tungsten trioxide [Cmcm] was studied in DFT-r2SCAN, where its lowest zone-center optical phonon frequency (negative if imaginary) equals 71.33 1/cm.